First-principles data

rev-vdW-DF2 predicts that splitting of chemisorbed MoF6 into adsorbed MoF5 and a fluorine adatom on Si-terminated Mo5Si3(110) (remark: the saddle is mainly another motion than the bond's breaking; further bonds break past the saddle) has a TS Mo···F distance (bond cleavage) of 3.65 angstrom, an imaginary frequency of the transition state (magnitude, rigid slab) of 44 cm^-1, a net Bader charge of the adsorbate at the transition state of -1.62 e and a ZPE difference between transition state and initial state of 0.00 eV.

DFT-LDA predicts that ZrSe2 with a parallel CdCl2 layer on top in AbC CaB stacking (stacking sequence read from the bottom up, capital letters denote anions, lattice-matched by strain) (remark: not checked against measurements) has an energy difference ΔE from the AbC AbC configuration of 57.47 meV per unit cell, an interlayer distance between facing atomic planes of 3.547 angstrom and an electrostatic potential of the top vacuum region relative to the bottom one of 114.3 mV.

optB88-vdW//rev-vdW-DF2 predicts that the reaction WO2Cl2* → WOCl2* + O* on Si-terminated tetragonal WSi2(112) precovered with 12.1 O per nm² (1.24 nm² cell) (remark: the same calculation in rev-vdW-DF2 missed its lab check on clean surfaces' barriers; the surface itself rearranges; the layer rearranges into a higher form than its reference, and a lower one may exist; an adsorbed state may be short-lived; it may split as it lands; the barrier may be far too high, as the path may not begin at the reactant's lowest pose; may include a further rebuilding of the surface; only an estimate, as no saddle converged) has an ETS − EIS, with the adsorbed reactant as initial state of 0.26 eV.

HSE06 ΔSCF on r2SCAN+rVV10 geometries predicts that an F atom (bonded to Ta; F-Ta 1.87 Å; one of 4 alike) of intact adsorbed TaF5 on amorphous SiO2 bearing 4.1 OH groups per square nanometer (surface coverage 0.69 nm⁻²) (remark: not checked against measurements; one small patch, and a learned potential made the glass; the surface is metastable, as it has a lower form) has a F 1s chemical shift referenced to gas-phase TaF5, mean of 5 F bonded to Ta of -1.63 eV.

r2SCAN+rVV10 gives wurtzite AlN with Mg on 16.7% of the cation sites and Zr on 16.7% of the cation sites ((0001) film at +1% biaxial strain, one quasi-random Al32Mg8Zr8N48 cell, lowest unconstrained path found for polarization reversal in 48 formula units) (remark: not checked against measurements) a polarization switching barrier of 56.1 meV per formula unit.

HSE06-D3(BJ)//r2SCAN+rVV10 gives the reaction BCl2* → BCl* + Cl* (decomposition of an adsorbed fragment; the group's Cl moves to a surface Ge atom that is three or more bonds from its site, and its B atom bonds to a surface Ge atom that is bonded to its site) at neighbouring atoms of two dimers in one row (Ge-BCl2 and Ge-Cl) on Ge(001)-(2×1) with no spectator adsorbates around the reaction site (lateral cell area of 2.56 nm²) (remark: r2SCAN+rVV10 missed its lab check on barriers) an activation barrier of 1.04 eV.

HSE gives substitutional calcium on the aluminum site in wurtzite AlN (charge 0, spin 1/2, about Cs symmetry, nucleus: Al with 4 N at 1.88 to 1.90 Å, 3.27 Å from the atom with the most spin) (remark: the isotropic part lacks core polarization) a ²⁷Al isotropic hyperfine coupling constant of 0.47 MHz and a ²⁷Al dipolar hyperfine coupling b (A∥ = a_iso + 2b) of 0.69 MHz.

PBEsol ΔSCF on r2SCAN+rVV10 geometries gives a Cl atom (bonded to Al of the surface) of reacted SiMe3Cl (split into C3H9Si (on O) and Cl (on Al)) on clean surface of Al2O3 in the amorphous phase (surface coverage 0.90 nm⁻²) (remark: not checked against measurements; one small patch, and a learned potential made the glass; other products may be lower) a shift in chlorine 2p3/2 binding energy from that of chlorine bonded to silicon in trimethylchlorosilane (TMCS) vapor of -0.91 eV.

r2SCAN+rVV10 gives perovskite CaTiO3 with 6 Ca replaced by Nd and 6 Ti by Al in a supercell of 8 formula units (one SQS realization, σ = 0, space group Pm) (remark: not checked against measurements) an average bond length at the Ca sites of 2.563 angstrom, a minimum bond length around Ca of 2.367 angstrom, an effective coordination number of Ca of 9.3, a maximum Ca displacement from the ideal position of 0.18 angstrom, an average bond length at the Nd sites of 2.553 angstrom and a minimum bond length around Nd of 2.356 angstrom.

HSE06-D3(BJ)//r2SCAN+rVV10 predicts that the reaction Zr* + 4 F* + 2 NMe3(g) → Zr vacancy + ZrF4(NMe3)2(g) at a top Zr atom (originally bonded to 6 F; already out on the surface, 6.4 Å from its lattice site) on fluorinated (-111) facet of m-ZrO2 carrying 18.0 F per square nanometre (rebuilt surface geometry, in-plane cell area 1.33 nm²) (remark: not checked against measurements; the surface has many rebuilt forms, and lower ones may exist; the surface is metastable, as it has a lower form) has an overall reaction energy per atom removed of 0.50 eV.

r2SCAN+rVV10 gives In_4 cluster on β-Si3N4(10-10) with 4.5 NH2 and 4.5 NH groups per nm² (lowest-energy non-flat-lying structure) (remark: may include a change of the surface itself) a shortest In-In internuclear distance in the cluster of 2.79 angstrom, a min. distance to a surface nitrogen atom of 2.26 angstrom, a cluster charge by Bader (QTAIM) partitioning of 0.03 e, a Hirshfeld-partitioned net spin moment on the supported cluster of 0.0 Bohr magnetons and a metal–support adhesion energy of the whole cluster, with the free cluster held in its adsorbed shape (positive if bound) of 1.55 eV.

HSE gives near-interface K interstitial in Si4O5N2/Si(001) (0.3 Å into the Si from interface 2, bonded to 1 H + 2 N + 6 O at charge +1, bonded to 1 H + 2 N + 2 O + 2 Si at charge -1, Fermi level at the VBM of Si, against bcc K) (remark: one site in one model; its depth differs with its charge; a hybrid's energy for a metal is a doubtful reference; not checked against measurements) a ΔEf, charge state +1 of 0.05 eV.

r2SCAN+rVV10 predicts that a ferroelectric Pca2_1 HfO2(001) film sandwiched between Ti-terminated TiN(111) electrodes under short-circuit conditions (10 cation layers, rock-salt TiN strained to match the film, abrupt interfaces, single domain, polarization referenced to cubic fluorite) (remark: this method missed its lab check; includes any change in the interface's bonding) has a switching-induced shift of the electron injection barrier (P away from minus toward the electrode) of -0.07 eV and an effective screening length of the metal–ferroelectric interface of -0.006 angstrom.

ωB97M-V/SMD//B3LYP-D4 predicts that the GeH2(GeH3)-GeH3 + H2O2 reaction in water (Ge–Ge bond oxidation, Ge cluster model) (no further explicit waters, etchant at 1 mol/L, one-step oxidation) (remark: this method missed its lab check) has a G(reactant complex) − G(separated reactants) at 25 °C of 22.4 kJ/mol and a Gibbs free energy of the product complex relative to the separated reactants at 25 °C of -333.3 kJ/mol.

RPBE gives a Si₂Ge≡Si• defect at a HfO2/SiO2 dielectric on Si0.75Ge0.25(001) pseudomorphic to Si (0.4 Å into the Si0.75Ge0.25 from interface 1, the upper (001) face of Si0.75Ge0.25 against SiO2, total charge 0, reaction: Si• + NH3 → Si-NH2 + H) (remark: one path at one site in one model; the bonds that change differ from those named; the released atom ends up bonded, not free; not checked against measurements) an ETS − EIS of 1.51 eV.

r²SCAN gives interstitial F at the coincidence interface of Si-terminated CoSi2(111) with Ru(0001) (most stable site, one solute atom per 0.86 nm², matched at 7:13 surface cells, rotated by 5.2°, Ru strained by 2% and 2%) (remark: an idealized interface, with no sites tried inside the Ru) a site volume of the F solute from Voronoi tessellation of 16.1 Å^3.

r²SCAN predicts that the 21 O atoms (those within 4 Å of the defect) at an O vacancy with one H 3.9 Å away (charge -1; as H on metal; the missing O was bonded to 1 Ga and 3 Zn; the metals nearest to the vacant site are Ga at 1.6 Å, Zn at 1.6 Å, Ga at 2.0 Å, Ga at 3.2 Å and Ga at 3.3 Å) in amorphous 1:3:2 indium-gallium-zinc oxide (remark: not checked against measurements; a learned potential made the glass; it may ionize in a larger cell; metals trap two of the electrons, and in HSE06 such forms are almost never as stable as charge +1; without the cell's charged background, about 0.2 eV higher per unit of positive charge) has an average initial-state O 1s core-level binding energy shift relative to the same atoms in the defect-free structure of -0.10 eV.

LAK on r2SCAN geometries gives an In atom (bonded to 5 O; 3.69 Å from the defect) at interstitial H (charge -1; as H on metal; nearest metals In at 1.8 Å, In at 1.8 Å, Ga at 3.0 Å, Ga at 3.1 Å and In at 3.3 Å) in non-crystalline In-Ga oxide of metal composition In:Ga = 2:1 (remark: such values missed their lab check, which had only other elements; a learned potential made the glass; usually not the lowest form at this charge) a quadrupole coupling constant C_Q of ¹¹⁵In of 172 MHz.

r²SCAN predicts that fluorine substituting for oxygen in amorphous indium gallium oxide with In:Ga = 1:5 (remark: a learned potential made the glass; not checked against measurements; a lower hop is often missed; one hop doesn't show how mobile it is) has a std. dev. over sites of the minimum single-hop F migration energy, charge state +1 of 0.62 eV.

ωB97X-D3(BJ) predicts that the transition state of the gas-phase ligand exchange Mo((CH3)3CN)2(N(CH3)2)2 + SiH2Cl2 → Mo((CH3)3CN)2(N(CH3)2)Cl + SiH2ClN(CH3)2 (singlet path) has an absolute frequency of the imaginary mode of 128 cm^-1, an additional inter-reactant Mo–Cl bond distance of 3.20 angstrom, a Mayer bond order (MBO) of the additional Mo–Cl bond linking the reactants of 0.20 and a net charge of the first reactant fragment from Hirshfeld population analysis of 0.18 e.

r2SCAN+rVV10 predicts that an unsupported (10-10) slab of corundum-type α-Ga2O3 (space group R-3c) containing 10 cation layers (indices for (a, b, c) = (5.0, 5.0, 13.4) Å, 7 H2O(ads) per 67 Å² on each side) (remark: not checked against measurements; some molecules are loosely bound and turn easily; sensitive to the arrangement of H) has a mean M–(μ_3-O) bond distance on the face with the lower vacuum energy level of 1.95 angstrom, an average Bader charge of O bonded to 3 cations at the surface with the lower vacuum level of -1.31 e, an average bond length of OH bonded to 1 cation on the surface with the lower vacuum level of 1.91 angstrom, an average Bader charge q(OH) at sites with 1 nearest-neighbour cation on the face of lower vacuum level of -0.66 e, an average bond length of OH bonded to 2 cations on the surface with the lower vacuum level of 1.97 angstrom and an average partial charge (Bader) on OH attached to 2 cations on the face where the vacuum level is lower of -0.67 e.

LAK on r2SCAN geometries gives a Zn atom (bonded to 4 O; to 5 O without the defect; 2.14 Å from the defect) at an O vacancy (charge 0; the missing O was bonded to 1 Ga and 2 Zn; nearest metals Ga at 1.5 Å, Zn at 1.8 Å, Zn at 2.1 Å, Ga at 2.8 Å and Ga at 3.3 Å) in amorphous Ga-Zn oxide (Ga:Zn = 1:1) (remark: such values missed their lab check; a learned potential made the glass) a C_Q (e²qQ/h) of ⁶⁷Zn of 12.1 MHz.

r2SCAN+rVV10//rev-vdW-DF2 gives Al(acac)I adsorbed on Al/Cu-terminated η2-CuAl(001) (axes b < c < a) (acac: acetylacetonate) (remark: the same calculation in rev-vdW-DF2 missed its lab check) a formation energy (reference states: Al(s), CH4(g), H2O(g), HI(g), H2(g)) of 0.73 eV.

RPBE gives Cu diffusion along the Σ9 (221)[1-10] symmetric tilt grain boundary in fcc Rh (remark: the same calculation in r2SCAN missed its lab check) an energy of Cu in the substitutional position above its ground-state configuration there of 0.00 eV, an energy of the Cu_Rh–v_Rh pair above the most favourable Cu configuration there of 1.13 eV and a Cu interstitial(cy) energy relative to the Cu ground-state configuration there of 0.97 eV.

ωB97M-V/C-PCM//B3LYP-D4 predicts that the aqueous cleavage of the Ge-H bond of GeH2(GeH3)-H (a cluster model of germanium) by NH2O⁻ (3 further explicit waters, etchant at 1 mol/L, associative path) (remark: this method missed its lab check) has a G(reactant complex) − G(separated reactants) at 25 °C of 35.9 kJ/mol, a Gibbs free energy of the first transition state (Ge-O bond formation and H transfer) relative to the separated reactants at 25 °C of 81.3 kJ/mol, a relative free energy ΔG of the adduct IM1 at 25 °C (separated reactants taken as zero) of 77.7 kJ/mol, a free energy of intermediate 2, with the bond cleaved and a new group on the centre, relative to the isolated reactants at 25 °C of 111.4 kJ/mol, a relative Gibbs energy of the third transition state (hydrogen transfer, 25 °C, separated reactants = 0) of 123.0 kJ/mol and a Gibbs free energy of the product complex relative to the separated reactants at 25 °C of 18.1 kJ/mol.

HSE06 on r2SCAN geometries gives a Zn atom (bonded to 4 O; 3.65 Å from the defect) at an O vacancy holding one H (charge -1; as H on metal; the missing O was bonded to 1 In and 2 Zn; nearest metals Zn at 1.7 Å, Zn at 1.9 Å, In at 2.1 Å, Zn at 3.3 Å and Zn at 3.5 Å) in non-crystalline In-Zn oxide of metal composition In:Zn = 1:1 (remark: such values missed their lab check; a learned potential made the glass; it may ionize in a larger cell; metals trap two of the electrons, and in HSE06 such forms are almost never as stable as charge +1) a C_Q (e²qQ/h) of ⁶⁷Zn of 27.3 MHz.

PBEsol ΔSCF on HSE06 geometries predicts that an added C atom (bonded to 3 C at 1.48 to 1.56 Å; 1.0 Å into the 4H-SiC from the interface) at interstitial C (charge -1; spin moment 1 μB; 0.9 Å into the 4H-SiC from the interface) in a stack of SiO2/4H-SiC(1-100) (remark: atoms' shifts narrowly missed their lab check; one small model of the interface; includes a wider rearrangement of the stack; atoms move off their sites) has an initial-state term of the C 1s XPS chemical shift, measured from the mean peak position within the 4H-SiC of the defect-free model of 1.29 eV.

rev-vdW-DF2 predicts that the reaction CH3C(O)CHC(CH2)O* + O* → CH2C(O)CHC(CH2)O* + OH* on Ir(100) (remark: not checked against measurements) has an energy of reaction with all species adsorbed separately of -0.51 eV.

ωB97M-V//ωB97X-D3(BJ) gives the gas-phase abstraction reaction of H atoms with Ta(CH3O)5 to give Ta(CH3O)4(HCHO) and H2 (remark: this method missed its lab check on activation energies) an activation enthalpy at 298 K relative to the separated reactants on the doublet surface of 20.8 kJ/mol.

r²SCAN predicts that Al on Ga's site next to interstitial O in InGaZnO4 (P2/m) (Ga and Zn ordered in rows, charge -2, C1 symmetry, local vibrational mode: the 3rd highest of 3 found about its light atoms) (remark: its lab check passed, but had no case like this; the structure may be metastable in r2SCAN; may lie within the host's longitudinal optical band) has a harmonic wavenumber ν̃ of 705 cm^-1.

optB88-vdW//rev-vdW-DF2 predicts that the reaction CH3O* + NH3* → CH3OH* + NH2* on Hf/N-terminated HfN(100) (remark: not checked against measurements) has an energy of reaction with all species adsorbed separately of 0.97 eV.

r²SCAN gives an O atom (bonded to 2 Ga and 1 Zn; 3.95 Å from the defect) at an O vacancy (charge +2; the missing O was bonded to 2 Ga and 1 Zn; nearest metals Zn at 1.9 Å, Ga at 2.5 Å, Ga at 2.8 Å, Ga at 2.8 Å and Ga at 3.2 Å) in non-crystalline Ga-Zn oxide of metal composition Ga:Zn = 2:1 (remark: not checked against measurements; a learned potential made the glass; without the cell's charged background, about 0.2 eV higher per unit of positive charge; with the core hole its sign may differ) an initial-state O 1s core-level binding energy shift relative to the O average in the defect-free film of -0.11 eV and an O 1s binding energy shift in the initial-state approximation, relative to the same atom without the defect of 0.10 eV.